{"compound": "AgPd4Pt4", "space_group": "No. 139", "method": "WC", "computed bandgap [eV]": 0.00}